Computed values

| Crystal | System | Method | Remark | Initial-state O 1s core-level binding energy shift relative to the O average in the defect-free film [eV] | Initial-state O 1s core-level binding energy shift relative to the same atom in the defect-free structure [eV] |
|---|---|---|---|---|---|
| amorphous InGaZnO4 | O atom (bonded to 2 In and 1 Ga; to 3 In and 1 Ga without the defect; 3.10 Å from the defect) at an O vacancy holding one H (charge -1; as H on metal; the missing O was bonded to 3 In and 1 Zn; nearest metals In at 2.1 Å, Zn at 2.3 Å, In at 2.5 Å, In at 2.8 Å and Ga at 3.0 Å) | r2SCAN meta-GGA | not checked against measurements; a learned potential made the glass; it may ionize in a larger cell; metals trap two of the electrons, and in HSE06 such forms are almost never as stable as charge +1; includes a lasting rearrangement of the glass; without the cell's charged background, about 0.2 eV higher per unit of positive charge; with the core hole its sign may differ | 0.06 | -0.06 |